With r2SCAN, we obtain for Na2SrSnS4 (I-42m) an effective mass of electrons of 0.39 m_0.
With PBEsol, we obtain for BiLiSSe (R3m, #160) an effective mass of electrons of 0.21 m_0.
With PBEsol, we obtain for K2Cu2SeS (C2/m) an effective mass of electrons of 0.09 m_0.
With PBEsol+U, we obtain for NaZn2GaO4 (I-42m) an effective mass of electrons of 0.25 m_0.
Calculations on ordered LiNbSe₁.₅Te₀.₅ (P3m1, #156) with r2SCAN (remark: doubtful) yield an effective mass of electrons of 0.55 m_0.
Calculations on BaCF (C2/m, #12) with optB88-vdW yield an effective mass of electrons of 0.89 m_0.
With r2SCAN, we obtain for Ta₂BaO₆ (Pbam, #55) an effective mass of electrons of 2.66 m_0.
Calculations on TlRbSe (F-43m) with r2SCAN yield an effective mass of electrons of 0.61 m_0.